DFT results

Re$_{3}$S$_{2}$Br$_{5}$ [R3, #146]
functional: DD-r2SCANH with spin-orbit coupling
computed band gap: 3.24 eV

cubic KCdF$_{3}$ [Pm$\bar{3}$m, #221]
functional: PBE0
computed band gap: 5.85 eV

KCoCl3 [Pnma]
functional: r2SCAN+U+rVV10
computed band gap: 3.23 eV

Al$_{9}$O$_{3}$N$_{7}$ [R3m, #160]
functional: HSE06
computed band gap: 2.81 eV

MgCl$_{2}$ [P$\bar{3}$1m, #162]
functional: r2SCANh
computed band gap: 6.12 eV
observed: MgCl2 (R-3m): band gap 9.2 eV

CaHgF$_{4}$ [Cmmm, #65]
functional: HSE06
computed band gap: 4.49 eV

Ti2ZnB2 [P-6m2]
functional: PBE
computed band gap: 0.00 eV

Cs2HgZrF6 [Fm-3m]
functional: r2SCAN
computed band gap: 4.51 eV

Cd$_{3}$AsI$_{3}$ [P3m1, #156]
functional: HSE06
computed band gap: 0.36 eV

Li2RbSbS4 [#121]
functional: DD-r2SCANH with spin-orbit coupling
computed band gap: 4.24 eV

LiFeSiO$_{4}$ [Pna2$_{1}$, #33]
functional: r2SCAN+U
computed band gap: 3.47 eV

Zn$_{2}$P$_{2}$Se$_{6}$ [R$\bar{3}$, #148]
functional: vdW-DF-cx
computed band gap: 1.15 eV

Ni2O(PO4) [I41/amd]
functional: PBE
computed band gap: 0.00 eV

MgAl2P2 [R-3m]
functional: HSE06
computed band gap: 0.62 eV

CsAgBrCl$_{2}$ [I4/mmm, #139]
functional: HSEsol
computed band gap: 0.21 eV

K$_{2}$VAsO$_{5}$ [Pm, #6]
functional: HSE06
computed band gap: 2.66 eV